First-principles data

compound & symmetry & system & observed & theory & remark & result \\
\hline
A-type Y2O3 & P-3m1 & +1% biaxial strain in the (11-20) plane & - & DFT-PBEsol & - & out-of-plane strain normal to (11$\bar{2}$0) -0.948 % \\
Al$_{2}$GaAuSb$_{4}$ & Cm & - & - & DFT-r2SCAN & - & cell volume per atom 29.3 Å3/atom \\
Ti$_{3}$Hf$_{4}$N$_{7}$ & R$\bar{3}$m & +4.5% uniaxial strain along [0001], other dimensions held & - & DFT-PBEsol & - & DOS within ~0.4 eV of E$_{F}$ 0.367 states/eV per atom; E$_{strain}$ 29.64 meV per atom; uniaxial stress (tension positive) 19.31 GPa \\
AlTlSiO$_{4}$ & P6$_{3}$ & - & - & MS2 & doubtful: it includes the strain energy of another functional's geometry & formation enthalpy -2.60 eV atom⁻¹ \\
VKRb$_{2}$O$_{8}$ & I$\bar{4}$2m & - & - & DFT-PBEsol & - & Hill-averaged shear modulus G$_{H}$ 14.27 GPa; aggregate Young's modulus Y (VRH) 37.55 GPa; second-order elastic constant C$_{11}$ 76.86 GPa; second-order elastic constant C$_{12}$ 18.32 GPa; second-order elastic constant C$_{13}$ 18.76 GPa \\
GeSSe & - & atomically thin sheet, -1.2% uniaxial strain in its plane, at right angles to a shortest lattice vector & - & DFT (LDA) & - & E$_{strain}$ 0.257 meV per atom; uniaxial stress (tension positive) -0.669 N/m \\
Ga$_{3}$PAsSb & P3m1 & +0.75% biaxial strain in the (0001) plane & - & PET-OMat-S (machine-learned potential) & - & E$_{strain}$ 1.148 meV per atom; average in-plane stress (tensile positive) 0.951 GPa \\
SiI4 & P-43m & - & - & SCAN & - & calculated lowest direct band-gap energy E$_{dir}$ 2.231 eV \\
FeBi$_{2}$AlO$_{6}$ & R3 & - & - & DFT-PBEsol & doubtful & direction-averaged hole mass m$_{h}$ (harmonic mean) 4.103 m_e \\
Ge2VSbSe5 & P3m1 & - & - & rVV10 & - & net magnetization 0.22 μ_B/atom \\
SnHfS$_{4}$ & P$\bar{3}$m1 & -1% uniaxial strain along [11-20] & - & PET-OMat-S+D3(BJ) (machine-learned potential) & - & cell volume per atom 21.9 Å3/atom \\
Ti3Ni3Ga2B & Amm2 & +2% biaxial strain in the (001) plane, other dimensions held & - & DFT-PBEsol & - & mean distance to the closest neighbouring atom 2.341 angstrom; minimum first-shell distance around Ga 2.465 angstrom; d$_{max}$ from Ga to its first coordination shell 3.043 angstrom \\
Al$_{2}$VTi$_{3}$C$_{2}$ & P3m1 & - & - & DFT-PBEsol & - & cell volume per atom 13.1 Å3/atom \\
Sn$_{2}$STe & P4/mmm & at 2 GPa & - & MACE-MPA-0 (machine-learned potential) & - & lowest zone-center optical phonon frequency (negative if imaginary) -107.4 cm-1 \\
B20 manganese monosilicide & P2$_{1}$3 & - & formation enthalpy -58.8 kJ/mol (298 K) & DFT-r2SCAN & doubtful: it includes the strain energy of another functional's geometry & formation enthalpy -0.32 eV atom⁻¹ \\
NbTiBa$_{2}$Te$_{6}$ & P$\bar{3}$m1 & - & - & SevenNet-0 (machine-learned potential) & - & formation enthalpy -1.05 eV atom⁻¹ \\